Computed values

When Zr3S4Te2 (C2/m) is calculated with r2SCAN+D3(BJ), the density of states within about 0.2 eV of the Fermi energy is 0.125 states/eV per atom.
When YAg (Cmcm) is calculated with HSE12s, the density of states within about 0.2 eV of the Fermi energy is 0.737 states/eV per atom, the ⟨vF⟩ is 3.520 10⁵ m/s, the isotropic shear modulus μ (Hill approximation) is 15.93 GPa, the isotropic Young's modulus in the Voigt–Reuss–Hill (VRH) scheme is 43.95 GPa, the νH is 0.380 and the aggregate compressional wave velocity VP is 3.558 km/s.
When UCuSn (P63/mmc) (+2% biaxial strain in the (0001) plane) is calculated with DFT (r2SCAN), the density of states within about 0.2 eV of the Fermi energy is 0.847 states/eV per atom, the spin polarization near EF is 33.65 %, the largest on-site spin moment is 2.510 μB, the energy relative to the unstrained structure is 8.086 meV per atom and the mean in-plane stress (negative in compression) is 3.327 GPa.
When MoIr₃ (P6₃/mmc) (biaxially strained by -1.5% in the (0001) plane) is calculated with WC (remark: doubtful: the average over energy may be far from the value at the Fermi level itself, and can even change the other way), the density of states within about 0.2 eV of the Fermi energy is 0.585 states/eV per atom.
We ran vdW-DF3-opt2 on SrY₄Te₅ (R3̄m) (remark: doubtful) and found that its density of states within about 0.2 eV of the Fermi energy is 0.438 states/eV per atom.
When Mg₅Zn (Amm2) is calculated with WC, the density of states within about 0.2 eV of the Fermi energy is 0.347 states/eV per atom.
When FeCo₂Ni (I4̄m2) (biaxially strained by -1.6% in the (001) plane) is calculated with HISS (remark: doubtful: the run may have ended in a false, metastable or unconverged electronic or spin state), the density of states within about 0.2 eV of the Fermi energy is 0.444 states/eV per atom, the spin polarization near EF is -57.27 % and the largest on-site spin moment is 3.236 μB.
We ran DFT (r2SCAN) on RuCo5Cu2 (P-6m2) and found that its density of states within about 0.2 eV of the Fermi energy is 0.847 states/eV per atom, its spin polarization near EF is -51.94 % and its largest on-site spin moment is 1.857 μB.
We ran revTPSS on MgAuSn2 (Cmcm) and found that its density of states within about 0.2 eV of the Fermi energy is 0.414 states/eV per atom.
We ran DFT (PBEsol) on VMn₂ (Fd3̄m) and found that its density of states within about 0.2 eV of the Fermi energy is 1.752 states/eV per atom.
We ran DFT (PBEsol) on HfTi5Ga4 (P4/m) (on the lattice of HfTi5Si4) and found that its density of states within about 0.2 eV of the Fermi energy is 1.193 states/eV per atom.
When hcp Al (P63/mmc) is calculated with DFT (PBEsol), the density of states within about 0.2 eV of the Fermi energy is 0.411 states/eV per atom, the ⟨vF⟩ is 15.07 10⁵ m/s, the isotropic shear modulus μ (Hill approximation) is 22.80 GPa, the isotropic Young's modulus in the Voigt–Reuss–Hill (VRH) scheme is 62.40 GPa, the total energy with respect to the Pm3̄n structure is -48.26 meV per atom and the νH is 0.369. Measurements on Al (Fm-3m) find a Young's modulus of 68.9 GPa (wire) and a Poisson's ratio of 0.347 (isotropic-solid value). Measurements on Al (fcc, Fm-3m) find a shear modulus of 27 GPa.